Compound  Space group  Case  Method  Isotropic ¹⁴N hyperfine coupling a [MHz]  Axial ¹⁴N hyperfine coupling b (A∥ = a + 2b) [MHz]  Quadrupole coupling eQVzz/h of ¹⁴N [MHz]  Net spin on the atom (in its Voronoi cell) [electrons]
wurtzite AlN  P63mc  Sc on Al's site next to a vacancy of Al, charge 0, spin 3/2, about Cs symmetry, nucleus: N with 3 Al at 1.88 to 1.91 Å, 3.5 Å from the atom with the most spin  DD-PBE0 on HSE06 geometries  9.96  11.0  4.65  0.722